{"formula": "amorphous InGaZnO4 (cooled at 3 K/ps)", "case": "Ga atom (bonded to 4 O; 3.25 Å from the defect) at an O vacancy holding one H (charge +1; as H on metal; the missing O was bonded to 1 In and 2 Ga; nearest metals Ga at 1.5 Å, Ga at 2.0 Å, In at 2.5 Å, In at 3.2 Å and Ga at 3.6 Å)", "xc": "r²SCAN", "remark": "such values missed their lab check; a learned potential made the glass; includes a lasting rearrangement of the glass; the sign means little, as η is near 1", "quadrupole interaction constant C_Q of the ⁷¹Ga nucleus [MHz]": 21.8, "EFG asymmetry parameter η": 0.95}
{"formula": "amorphous Ga-Zn oxide (Ga:Zn = 5:1)", "case": "Ga atom (bonded to 5 O; 3.37 Å from the defect) at interstitial H (charge -1; as a hydroxyl; nearest metals Ga at 2.4 Å, Ga at 2.4 Å, Zn at 2.9 Å, Ga at 2.9 Å and Ga at 3.3 Å)", "xc": "r²SCAN", "remark": "such values missed their lab check; a learned potential made the glass; metals trap two of the electrons, and in HSE06 such forms are almost never as stable as charge +1; the sign means little, as η is near 1", "quadrupole interaction constant C_Q of the ⁷¹Ga nucleus [MHz]": 21.6, "EFG asymmetry parameter η": 0.90}
{"formula": "amorphous In-Ga-Zn oxide (In:Ga:Zn = 1:2:1)", "case": "Ga atom (bonded to 4 O and 1 H; to 5 O without the defect; 2.06 Å from the defect) at interstitial H (charge -1; as H on metal; nearest metals Zn at 1.5 Å, Ga at 2.1 Å, In at 3.3 Å, Zn at 3.4 Å and Ga at 3.5 Å)", "xc": "LAK on r²SCAN geometries", "remark": "such values missed their lab check; a learned potential made the glass; usually not the lowest form at this charge; includes a lasting rearrangement of the glass", "quadrupole interaction constant C_Q of the ⁷¹Ga nucleus [MHz]": -10.8}
{"formula": "amorphous Ga₂O₃", "case": "Ga atom (bonded to 5 O at 1.87 to 2.01 Å) (the lower in coupling of 2 such), non-defective cell, melt-quench realization 2", "xc": "LAK on r²SCAN geometries", "remark": "such values missed their lab check; a learned potential made the glass", "quadrupole interaction constant C_Q of the ⁷¹Ga nucleus [MHz]": 20.0}
{"formula": "amorphous In-Ga-Zn oxide (In:Ga:Zn = 1:4:1)", "case": "Ga atom (bonded to 4 O; 2.42 Å from the defect) (the lower in coupling of 2 such) at interstitial H (charge -1; as a hydroxyl; nearest metals Ga at 2.4 Å, Ga at 2.4 Å, Ga at 2.4 Å, Ga at 2.5 Å and Ga at 2.8 Å)", "xc": "r²SCAN", "remark": "such values missed their lab check; a learned potential made the glass; it may ionize in a larger cell; metals trap two of the electrons, and in HSE06 such forms are almost never as stable as charge +1", "quadrupole interaction constant C_Q of the ⁷¹Ga nucleus [MHz]": -18.4, "EFG asymmetry parameter η": 0.26}
{"formula": "In-Ga-Zn oxide (amorphous, 2:3:1 metal atomic ratio)", "case": "Ga atom (bonded to 4 O at 1.83 to 1.85 Å), non-defective cell, melt-quench realization 2", "xc": "HSE06 on r²SCAN geometries", "remark": "such values missed their lab check; a learned potential made the glass", "quadrupole interaction constant C_Q of the ⁷¹Ga nucleus [MHz]": -7.6}
{"formula": "In-Ga-Zn oxide (amorphous, 1:3:2 metal atomic ratio)", "case": "Ga atom (bonded to 4 O; 3.24 Å from the defect) at interstitial H (charge +1; as a hydroxyl; nearest metals Ga at 2.3 Å, Zn at 2.4 Å, Zn at 2.7 Å, Zn at 2.7 Å and Ga at 3.2 Å)", "xc": "r²SCAN", "remark": "such values missed their lab check; a learned potential made the glass", "quadrupole interaction constant C_Q of the ⁷¹Ga nucleus [MHz]": 31.7, "EFG asymmetry parameter η": 0.13}
{"formula": "In-Ga-O in the amorphous phase (In:Ga at. ratio 1:2)", "case": "Ga atom (bonded to 5 O at 1.86 to 2.03 Å), non-defective cell, melt-quench realization 2", "xc": "r²SCAN with semicore states", "remark": "such values missed their lab check; a learned potential made the glass", "quadrupole interaction constant C_Q of the ⁷¹Ga nucleus [MHz]": -8.7}